First-principles data

5-layer stack of BN in Ab Bc Cb Bc Cb stacking, sites lettered from the bottom, anions in capitals
functional: r²SCAN+rVV10
remark: not checked against measurements
conduction band minimum at M relative to the top vacuum level: -1.246 eV
layer 1 character of the conduction-band minimum (bottom layer = 1): 6 %
layer 2 character of the conduction-band minimum (bottom layer = 1): 24 %
layer 3 character of the conduction-band minimum (bottom layer = 1): 40 %
layer 4 character of the conduction-band minimum (bottom layer = 1): 25 %
layer 5 character of the conduction-band minimum (bottom layer = 1): 5 %

5-layer stack of MoS2 in AbA BcB CbC BaB AbA stacking, sites lettered from the bottom, anions in capitals
functional: HSE06 on r²SCAN+rVV10 geometries
remark: not checked against measurements
E_CBM(K) − E_vac (top side): -4.317 eV
layer 1 character of the conduction-band minimum (bottom layer = 1): 100 %
layer 2 character of the conduction-band minimum (bottom layer = 1): 0.00 %
layer 3 character of the conduction-band minimum (bottom layer = 1): 0.00 %
layer 4 character of the conduction-band minimum (bottom layer = 1): 0.00 %
layer 5 character of the conduction-band minimum (bottom layer = 1): 0.00 %

AbA/BcB/AbA/BaB/AbA-stacked 5-layer WSe₂, sites lettered from the bottom, anions in capitals
functional: HSE06 on r²SCAN+rVV10 geometries
remark: not checked against measurements
conduction-band minimum (CBM) located 0.53 of the way from Γ to K, measured from the upper-surface vacuum level: -3.611 eV
layer 1 character of the conduction-band minimum (bottom layer = 1): 4 %
layer 2 character of the conduction-band minimum (bottom layer = 1): 13 %
layer 3 character of the conduction-band minimum (bottom layer = 1): 33 %
layer 4 character of the conduction-band minimum (bottom layer = 1): 36 %
layer 5 character of the conduction-band minimum (bottom layer = 1): 14 %

5-layer stack of WS2 in AbA CaC AcA CaC AcA stacking, sites lettered from the bottom, anions in capitals
functional: rev-vdW-DF2 with spin-orbit coupling
remark: not checked against measurements
conduction-band minimum (CBM) located 0.53 of the way from Γ to K, measured from the upper-surface vacuum level: -4.363 eV
layer 1 character of the conduction-band minimum (bottom layer = 1): 9 %
layer 2 character of the conduction-band minimum (bottom layer = 1): 32 %
layer 3 character of the conduction-band minimum (bottom layer = 1): 21 %
layer 4 character of the conduction-band minimum (bottom layer = 1): 32 %
layer 5 character of the conduction-band minimum (bottom layer = 1): 6 %